DFT results

A (111)-oriented surface of Ca$_{2}$RuH$_{6}$ (space group Fm-3m) (film 4.1 angstroms in thickness) was studied in PBEsol, where its E$_{vac}$ − E$_{VBM}$ equals 3.89 eV.
Within BEEF-vdW, the (100) surface of BaRuZnP (space group P4/nmm) (5.9 Å film) is found to have a density of states within about 0.2 eV of the Fermi energy of 0.672 states/eV per atom.
Within HISS, TiCoAl$_{4}$ (space group Amm2) is found to have a density of states within about 0.4 eV of the Fermi energy of 0.366 states/eV per atom.
Ga2MnWO8 (space group Cmmm) was studied in MACE-MPA-0 (machine-learned potential), where its lowest q = 0 optical phonon frequency ν$_{opt}$ (minus sign if imaginary) equals 119.6 1/cm.
Hf$_{6}$Sb$_{2}$As (space group P-62m) was studied in HSE06, where its density of states within about 0.2 eV of the Fermi energy equals 0.564 states/eV per atom.
Tl$_{3}$AsSe$_{2}$S (space group Cm) was studied in PBEsol, where its V/N equals 27.1 Å^3/atom.
Within HSE06, a (010)-oriented surface of NaBi$_{2}$NbO$_{6}$ (space group P2$_{1}$/c) (film 6.0 angstroms in thickness) is found to have a mean distance to the closest neighbouring atom of 2.004 angstrom, a height difference between the highest and lowest nuclei in the film of 5.457 angstrom and a minimum atomic pair distance r$_{min}$ of 1.795 angstrom.
A (010)-oriented surface of TaNbW$_{6}$ (space group Imm2) (film 6.7 angstroms in thickness) was studied in HSE06, where its computed energy gap equals 0.00 eV.